- ordered In0.6Al0.4P0.8Sb0.2 (space group Imm2, no. 44), -0.8% uniaxial strain parallel to [100]: DFT-HSE06 computed band gap 1.1 eV
- Ru3Cu2Al5 (space group P4/mmm): HISS computed band gap 0.0 eV
- K2CaIBr3 (space group Cm): evGW@r2SCAN computed band gap 6.7 eV
- In2SeBr2Cl2 (space group Fmmm, no. 69): DFT (LDA) computed band gap 0.5 eV